Ta5Fe [C2/m] by r2SCAN+rVV10 => net magnetization 0.07 μB per atom
orthorhombic Co2FeSiGe [Pmma] by optB86b-vdW => near-Fermi-level density of states (DOS, window half-width ≈ 0.4 eV) 0.851 states/eV per atom, spin polarization ratio near the Fermi energy -30.93 %, largest on-site spin moment 1.984 μ_B